Simulation summary

According to PBEsol+DMFT, Co on the Ni site in NiBiAsO$_{5}$ (#2) (1-in-4 replacement) has a largest lasting moment of a d shell in the paramagnet of 2.872 μB and a largest instantaneous moment of a d shell of 2.895 μB. At the PBEsol+DMFT level, a neutral vacancy on the Si sublattice in LuFe$_{2}$Si$_{2}$ (#139) (25-atom host supercell) shows a largest lasting moment of a d shell in the paramagnet of 1.154 μB and a largest instantaneous moment of a d shell of 2.030 μB. According to PBEsol+DMFT, TiTaTe (P4/nmm) has a largest lasting moment of a d shell in the paramagnet of 0.115 μB, a largest instantaneous moment of a d shell of 1.623 μB and a mass enhancement of the quasiparticles of 1.103. According to PBEsol+DMFT, ZrNi$_{5}$Pt$_{3}$ (#44) has a largest lasting moment of a d shell in the paramagnet of 0.338 μB, a largest instantaneous moment of a d shell of 1.042 μB and a mass enhancement of the quasiparticles of 1.958. At the PBEsol+DMFT level, Co substituting for Ca in Ca2Al2O5 (Ima2) (1 in 8) shows a largest lasting moment of a d shell in the paramagnet of 2.911 μB and a largest instantaneous moment of a d shell of 2.928 μB. According to PBEsol+DMFT, BiCrF$_{6}$ (#148) has a largest lasting moment of a d shell in the paramagnet of 2.941 μB and a largest instantaneous moment of a d shell of 3.023 μB. According to PBEsol+DMFT, neutral antisite S on the Sn sublattice in VSnS$_{3}$Te (#156) (24-atom host supercell) has a largest lasting moment of a d shell in the paramagnet of 1.224 μB and a largest instantaneous moment of a d shell of 2.129 μB. According to PBEsol+DMFT, Ru on the In site in epsilon-diindium trisulfide (1-in-12 replacement) has a largest lasting moment of a d shell in the paramagnet of 0.671 μB and a largest instantaneous moment of a d shell of 1.488 μB. At the PBEsol+DMFT level, a (100)-oriented surface of FePt$_{4}$Pd$_{4}$ (#139) (film 8.2 angstroms in thickness) shows a largest lasting moment of a d shell in the paramagnet of 3.037 μB and a largest instantaneous moment of a d shell of 3.152 μB. At the PBEsol+DMFT level, Ga on the Al site (next to 9 Al and 3 Cu) in CoCuAl$_{4}$ (#156) (1-in-16 replacement) shows a largest lasting moment of a d shell in the paramagnet of 0.355 μB and a largest instantaneous moment of a d shell of 1.386 μB. At the PBEsol+DMFT level, Al substituting for Ni in Sr2NiCuSb2 (P-6m2) (1 in 4) shows a largest lasting moment of a d shell in the paramagnet of 0.096 μB and a largest instantaneous moment of a d shell of 0.896 μB. At the PBEsol+DMFT level, a neutral Fe self-interstitial in Na$_{2}$Fe$_{2}$OSe$_{2}$ (#139) (35-atom host supercell) shows a largest lasting moment of a d shell in the paramagnet of 3.445 μB and a largest instantaneous moment of a d shell of 3.509 μB. According to PBEsol+DMFT, a (11-20)-oriented surface of MnHgSe$_{2}$ (#166) (film 8.4 angstroms in thickness) has a largest lasting moment of a d shell in the paramagnet of 3.506 μB and a largest instantaneous moment of a d shell of 3.701 μB. According to PBEsol+DMFT, Cr substituting for Mn in Mn2GeBr6 (C2/m) (1 in 8) has a largest lasting moment of a d shell in the paramagnet of 4.871 μB and a largest instantaneous moment of a d shell of 4.884 μB. At the PBEsol+DMFT level, NiCu6Zn (P4/mmm) shows a largest lasting moment of a d shell in the paramagnet of 0.111 μB, a largest instantaneous moment of a d shell of 0.965 μB and a mass enhancement of the quasiparticles of 1.250. At the PBEsol+DMFT level, a (100)-oriented surface of MnPd$_{2}$Ga (#139) (film 4.0 angstroms in thickness) shows a largest lasting moment of a d shell in the paramagnet of 4.141 μB and a largest instantaneous moment of a d shell of 4.197 μB.